monoclinic Ga₄GeS₄ (#9), wavelength: 2090 by crystal optics for second-harmonic generation (r²SCAN+rVV10's bands, shifted to HSE06's gap) => walk-off of the best phase-matched direction at 2090 nm 0.4 degrees, birefringence at 2090 nm 0.045, shortest phase-matched harmonic 977 nm
monoclinic Cs₂PoSe₃ (#8), wavelength: 2090 by crystal optics for second-harmonic generation (r²SCAN+rVV10's bands, shifted to HSE06's gap) => walk-off of the best phase-matched direction at 2090 nm 9.6 degrees, birefringence at 2090 nm 0.608, shortest phase-matched harmonic 541 nm